## gas-phase ion-pair formation e⁻ + GeMe2(NH2) → GeMe(NH2)⁺ + CH3⁻ + e⁻
r2SCAN-D4//ωB97X-D3(BJ) results
remark: not checked against measurements
thermochemical threshold energy at 0 K: 9.63 eV

## amorphous Ga-Zn-O with Ga:Zn = 2:1, Ga atom (bonded to 4 O; 2.52 Å from the defect) at interstitial H (charge -1; as a hydroxyl; nearest metals Ga at 2.5 Å, Ga at 2.5 Å, Zn at 2.9 Å, Ga at 3.0 Å and Ga at 3.2 Å)
LAK on r2SCAN geometries results
remark: such values missed their lab check; a learned potential made the glass; metals trap two of the electrons, and in HSE06 such forms are almost never as stable as charge +1; includes a lasting rearrangement of the glass; the sign means little, as η is near 1
quadrupole coupling C_Q of ⁷¹Ga: 14.5 MHz

## the aqueous equilibrium [Sn(OH)6]²⁻ + H2O2 ⇌ [Sn(HO2)(OH)5]²⁻ + H2O, ligand, in any protonation state: peroxide
PBE0-D3(BJ)/SMD//B3LYP-D4 with 12 explicit outer waters results
remark: not checked against measurements, and ωB97M-V/SMD's mean absolute error on binding constants is 1.8 log units
log10 of the equilibrium constant at 25 °C: 2.8

## Br-covered Si(100) at 10.2 Br atoms/nm², starting from the clean p(2×2) buckled-dimer surface, reaction Br(g) → Br(surface), surface unit cell of 1.18 nm²
HSE06//r2SCAN+rVV10 results
remark: r2SCAN+rVV10 missed its lab check on metals; a rebuilt layer, which a real surface needn't reach
mean reaction energy (from zero up to this coverage): -2.82 eV